DFT results

Mg-Au-Al compound MgAu8Al2 [C2/m], (1 0 0) face, 13.8 Å thin film by WC (remark: doubtful: it includes the strain energy of another functional's geometry) -> surface energy 1.42 J/m2
As1 Ga5 N2 P2 [Imm2], (1 0 0) face, 7.3 Å thin film by PBEsol -> surface energy 0.84 J/m2
lutetium niobium oxide (LuNbO4) [C2/m], (0 0 1) face, 13.5 Å thin film by r2SCAN+D3(BJ)-ATM+SOC (remark: doubtful: it includes the strain energy of another functional's geometry) -> surface energy 1.22 J/m2
gold indium antimonide (Au6In3Sb2) [P2_1/c], (0 1 0) face, 11.3 Å thin film by r2SCAN+D3(BJ)-ATM -> surface energy 0.65 J/m2
lanthanum platinum germanide (LaPt2Ge) [Cmcm], (0 0 1) face, 12.5 Å thin film by r2SCAN -> surface energy 1.06 J/m2
Ag-Cu-In compound AgCu3In [P-1], (0 0 1) face, 12.1 Å thin film by PBEsol -> surface energy 1.12 J/m2
C4 Mo1 Si2 Ta1 [P3m1], (11-20) face, 7.8 Å thin film by PET-OMat-S (machine-learned potential) -> surface energy 1.90 J/m2
Al [I4/mmm], (1 1 0) face, 10.0 Å thin film by AM05 (remark: doubtful: it includes the strain energy of another functional's geometry) -> surface energy 1.18 J/m2; vs expt.: Al (fcc, Fm-3m): mean surface energy 1.1 J/m²